SnS-type PbSnSSe monolayer with Sn and S on top and Pb and Se on the bottom, second-lowest form kept from a search in a 2×2 cell, on the polar form's lattice, space group Cmm2; r2SCAN+rVV10 (remark: not checked against measurements; only roughly relaxed, and may have returned to the polar or another known form); relative energy (polar phase set to zero) 3.00 meV per 4-atom cell; magnitude of the electrostatic potential step across it 0.72 V; thickness measured from the bottom atomic plane to the top atomic plane 2.86 Å